First-principles data

LuIn2Ga [P4/mmm] by RPBE -> lowest q = 0 optical phonon frequency ν_opt (minus sign if imaginary) 77.14 1/cm
In4GaAl2Sb7 [R3m] by MACE-MPA-0 (machine-learned potential) -> lowest q = 0 optical phonon frequency ν_opt (minus sign if imaginary) 21.14 1/cm
PbCd2S3 [Cmmm] by WC -> lowest q = 0 optical phonon frequency ν_opt (minus sign if imaginary) -108.0 1/cm
Sr3PCl3 [Pm-3m], on the lattice of Ca3PCl3 by PET-OMat-S (machine-learned potential) -> lowest q = 0 optical phonon frequency ν_opt (minus sign if imaginary) -33.42 1/cm
LaYTa2O8 [P2] by SevenNet-l3i5 (machine-learned potential) -> lowest q = 0 optical phonon frequency ν_opt (minus sign if imaginary) 94.97 1/cm
CuAu-ordered In0.5Ga0.5Sb [P-4m2], (001) plane strained biaxially by +2% by PET-OMAD-S+D3(BJ) (machine-learned potential) -> lowest q = 0 optical phonon frequency ν_opt (minus sign if imaginary) 38.59 1/cm
CrC [P-6m2], on the lattice of WC by MACE-MPA-0 (machine-learned potential) -> lowest q = 0 optical phonon frequency ν_opt (minus sign if imaginary) 166.3 1/cm
Cd2ZnSeTe2 [P3m1] by GGA-PBE -> lowest q = 0 optical phonon frequency ν_opt (minus sign if imaginary) 26.89 1/cm